Simulation summary

Fr3MoF6 in Fm-3m, No. 225 / r2SCAN+U / μ_0M_s: 0.15 T
Bi2V3(PO4)6 in P1, No. 1 / r2SCAN+U / μ_0M_s: 0.078 T
TiFe2Co5 in I4/mmm, No. 139 / r2SCAN / μ_0M_s: 1.67 T / Fermi-level spin polarization: -18 %
K3AcU2Te6 in C2/m / r2SCAN+rVV10 / μ_0M_s: 0.15 T